DFT results

ωB97X-D3(BJ) predicts that gaseous PH2(OSiMe3)⁺ (doublet, cation of: (trimethylsiloxy)phosphine) has a P–H distance (center to ligand) of 1.412 Å, a distance between P and O of 1.524 Å, a H–P–H angle of 109 °, a smallest angle between P–H and P–O bonds at the same P atom of 109 ° and a maximum H–P–O valence angle of 113 °.
ωB97X-D3(BJ) gives gaseous PH2(NH2) (name: aminophosphine) a P–H distance (center to ligand) of 1.424 Å, a distance between P and N of 1.704 Å, a H–P–H angle of 93 °, a smallest angle between P–H and P–N bonds at the same P atom of 99 ° and a maximum H–P–N valence angle of 103 °.
ωB97X-D3(BJ) predicts that gaseous PH(OMe)⁺ (singlet, cation of: hydrido(methoxo)phosphorus) has a P–H distance (center to ligand) of 1.424 Å, a distance between P and O of 1.538 Å and an angle between the P–H and P–O bonds of 96 °.
PBE0-D3(BJ) predicts that gaseous PH2Et has a R(P-H), central atom-ligand of 1.422 Å, a R(P-C), central atom-ligand of 1.852 Å, an intrinsic atomic orbital partial charge on the central phosphorus of 0.17 e and a central-atom P charge from Bader charge analysis of 1.48 e.
ωB97X-D3(BJ) gives gaseous PH2(NHtBu) (name: (tert-butylamino)phosphine) a P–H distance (center to ligand) of 1.428 Å, a distance between P and N of 1.692 Å, a H–P–H angle of 93 °, a smallest angle between P–H and P–N bonds at the same P atom of 101 ° and a maximum H–P–N valence angle of 104 °.
ωB97X-D3(BJ) gives gaseous PH(NH2) (name: amidohydridophosphorus) (remark: a structure keeps a stray imaginary mode) a P–H distance (center to ligand) of 1.419 Å, a distance between P and N of 1.690 Å and an angle between the P–H and P–N bonds of 95 °.
ωB97X-D3(BJ) gives gaseous PH2(iPr) (name: isopropylphosphine) a P–H distance (center to ligand) of 1.420 Å, a P–C distance (center to ligand) of 1.857 Å, a smallest angle between P–C and P–H bonds at the same P atom of 97 °, a maximum C–P–H valence angle of 98 ° and a H–P–H angle of 94 °.
PBE0-D3(BJ) gives gaseous PH2(hmds) (hmds: bis(trimethylsilyl)amido) a R(P-H), central atom-ligand of 1.425 Å, a R(P-N), central atom-ligand of 1.715 Å, an intrinsic atomic orbital partial charge on the central phosphorus of 0.36 e and a central-atom P charge from Bader charge analysis of 1.74 e.